{"formula": "ordered W0.5Mo0.5N", "sg": "P3m1", "xc": "PBE", "remark": "without LO-TO splitting", "highest Γ-point phonon frequency [1/cm]": 704}
{"formula": "AlBNP", "sg": "P3m1", "case": "biaxially strained by -1% in the (0001) plane", "xc": "PBE", "remark": "without LO-TO splitting", "highest Γ-point phonon frequency [1/cm]": 835}
{"formula": "CaH12O6Br2", "sg": "P321", "xc": "PBEsol", "remark": "without LO-TO splitting", "highest Γ-point phonon frequency [1/cm]": 3514}
{"formula": "InBi", "sg": "P4/nmm", "case": "-1.2% axial strain in the [001] direction", "xc": "PBE", "remark": "without LO-TO splitting", "highest Γ-point phonon frequency [1/cm]": 114}